Q: What does SevenNet-l3i5 (machine-learned potential) give for yttrium indium gallium oxide (Y$_{4}$InGaO) (Pm)?
A: The formation energy referenced to the P21/m phases of Y$_{4}$In$_{2}$O and Y$_{4}$Ga$_{2}$O is 9.435 meV/atom.